Computed values

Crystal	Space group	Functional	Magnetic moment [μB/atom]
Cr3Pt12In	P4/mmm	r2SCAN	0.0